DFT results

With PBEsol, we obtain for cubic CaTaO3 (space group Pm-3m, cubic) a density of 7.050 g/cm3, a mean nearest-neighbour (NN) spacing of 2.159 Å, an a of 3.987 Å and an average of the 12 shortest interatomic distances from the Ca site of 2.819 Å. Calculations on ScInN2 (space group Pmm2) (+0.75% biaxial strain in the (001) plane) with SCAN yield an average electron effective mass of 0.23 mₑ. Experimentally, BiOCl (P4/nmm) has a band gap of 3.4 eV (matlockite (PbFCl type), approximate). Calculations on tetragonal BiOCl (space group P4/nmm, tetragonal) with GW (G0W0@PBE) yield a calculated energy band gap of 3.6 eV. With PW91, we obtain for tetragonal HfRuSe4 (space group P4/mmm, tetragonal) an E_f of -0.5 eV/atom. Calculations on monoclinic In4S5Se (space group C2, monoclinic) (+1% uniaxial deformation along [100], cell otherwise fixed) with PW91 yield a calculated energy band gap of 0.3 eV. With r2SCAN, we obtain for rhombohedral LiOH (space group R3m, rhombohedral) (-4.5% strain applied along the [0001] axis) a static dielectric constant ε_0 of 8. With rigid-ion Morse (force field), we obtain for rhombohedral NiSnO3 (space group R3c, rhombohedral) a B_0 of 187 GPa. With PBE, we obtain for a sheet of GeGa2Te4 (remark: doubtful) a workfunction of 5.0 eV. Calculations on MgNiCr4O8 (space group F-43m) (+2.4% biaxial strain in the (111) plane) with PBEsol (remark: doubtful: a reported test of magnetic order or of stability may not show what is said of it) yield a net magnetization of 0.9 Bohr magnetons per atom. With rSCAN, we obtain for MnCoGa2 (space group Fm-3m) a density of states within about 0.2 eV of the Fermi energy of 0.367 states/eV per atom, a mean Fermi velocity ⟨v_F⟩ of 5.725 10⁵ m/s, a spin polarisation of the electronic states near the Fermi level of -11.35 % and a maximum site-projected spin moment of 3.373 μ_B. Calculations on tetragonal Pb2HfZrO6 (space group P4mm, tetragonal) with HSE06@PBE yield a calculated energy band gap of 3.3 eV. With PBEsol, we obtain for orthorhombic HfO2 (space group Pca2_1, orthorhombic) (biaxial ε_∥ = +3%, (001) plane) a strain energy of 26.40 meV per atom and a mean in-plane stress σ_∥ (positive = tensile) of 12.24 GPa. Calculations on triclinic TaSbO5 (space group P1, triclinic) (P1-ordered, unlike-pair fraction 33%) with PBEsol yield a relative energy E_rel (reference: Pm ordering) of -16.30 meV per atom. With PBE, we obtain for rhombohedral Na2Hf3Cl8 (space group R-3m, rhombohedral) an E_f of -1.4 eV/atom. Calculations on orthorhombic CsCdF2I (space group Pmmm, orthorhombic) (biaxial ε_∥ = +1%, (001) plane) with PBE yield an a of 4.134 Å, a length of lattice vector b of 4.477 Å, a c-axis lattice parameter of 15.16 Å, a density of 4.856 g/cm3, a mean nearest-neighbour (NN) spacing of 2.674 Å and a shortest center-to-vertex distance in the F coordination polyhedron of 2.294 Å. Calculations on orthorhombic ScTi3O4 (space group Cmmm, orthorhombic) with PBEsol yield a density of 5.381 g/cm3, a mean nearest-neighbour (NN) spacing of 2.129 Å, an a of 6.021 Å, a length of lattice vector b of 8.545 Å, a c-axis lattice parameter of 3.030 Å and an average of the 6 shortest interatomic distances from the O site of 2.136 Å. Calculations on CdSnO2 (space group P4/nmm) with MACE-MPA-0 (machine-learned potential) (remark: doubtful: it includes the strain energy of another functional's geometry) yield an E_f of -1.1 eV/atom. With HSE06@PBE, we obtain for rhombohedral Mg5ZnSe6 (space group R3, rhombohedral) a calculated smallest valence-to-conduction band gap at the same k-point of 3.187 eV. With PET-OMat-S+D3(BJ) (machine-learned potential), we obtain for WMo3S8 (space group Imm2) a Hill-averaged shear modulus G_H of 36.68 GPa, an aggregate Young's modulus Y (VRH) of 91.23 GPa and a Poisson's ratio (Voigt–Reuss–Hill average) of 0.243. Calculations on monoclinic GeNb3C3Sn (space group Pm, monoclinic) with PBE yield a volume per atom of 18 Å^3/atom. With PBEsol, we obtain for NbMo (space group Cmm2) (-1.5% biaxial strain in the (001) plane) a volume per atom of 16 Å^3/atom. Calculations on monoclinic Mg2Cd2Se3Te (space group Cm, monoclinic) ((001) in-plane biaxial strain of +2.4%, no out-of-plane cell relaxation) with HSE06@PBE yield a calculated smallest valence-to-conduction band gap at the same k-point of 1.638 eV. Calculations on CrBiMoSb3 (space group Pm) (-1.2% uniaxial strain along [100]) with MACE-MPA-0 (machine-learned potential) yield a volume per atom of 24 Å^3/atom. With PBE, we obtain for orthorhombic InGaSe2 (space group I222, orthorhombic) a volume per atom of 27 Å^3/atom.